Simulation summary

the aqueous cleavage of the Si-O bond of Si(OSiH3)F2-OSiH3 (a cluster model of SiO2) by water, 1 further explicit water, in pure water, associative path by ωB97M-V/SMD//B3LYP-D4 (remark: this method missed its lab check) → G_rel of the reactant complex (RC) at 25 °C, with the infinitely separated reactants set to zero 19.9 kJ mol⁻¹, ΔG of TS1 for Si-O bond formation at 25 °C with respect to the separate reactants 35.2 kJ mol⁻¹, Gibbs free energy of the first intermediate (adduct) relative to the separated reactants at 25 °C 32.6 kJ mol⁻¹, ΔG(TS2, 2 H transfers) vs. separated reactants at 25 °C 71.4 kJ mol⁻¹, free energy of intermediate 2 (an adduct) with respect to the isolated reactants at 25 °C 44.3 kJ mol⁻¹, ΔG‡ for Si-O bond cleavage via TS3 measured from the separated reactants at 25 °C 45.0 kJ mol⁻¹
gas-phase dissociative electron attachment e⁻ + SbCl2(OSiMe3) → SbCl2 + OSiMe3⁻ by r2SCAN-D4//ωB97X-D3(BJ) (remark: not checked against measurements) → thermodynamic threshold (T = 0 K) 0.91 eV
amorphous In-Zn mixed oxide with a molar In-to-Zn ratio of 1:2, O atom (bonded to 1 In and 3 Zn; 3.18 Å from the defect) at an O vacancy (charge +2; the missing O was bonded to 1 In and 3 Zn; nearest metals Zn at 2.5 Å, In at 2.8 Å, Zn at 2.9 Å, Zn at 3.0 Å and Zn at 3.1 Å) by HSE06 on r2SCAN geometries (remark: such values missed their lab check; a learned potential made the glass) → ¹⁷O quadrupole coupling C_Q (eQV_zz/h) 3.02 MHz
N on O's site near the interface of amorphous HfO2 on amorphous In2O3, 0.6 Å into the amorphous In2O3 from interface 1 by HSE06 (remark: one site in one model; one charge is only metastable; the glass itself may hold the carrier; includes a wider rearrangement of the stack; an unsure charge correction; this method missed its lab check) → +5/+4 trap level above the valence band edge of amorphous In₂O₃ 2.48 eV, +5/+2 trap level above the valence band edge of amorphous In₂O₃ 2.25 eV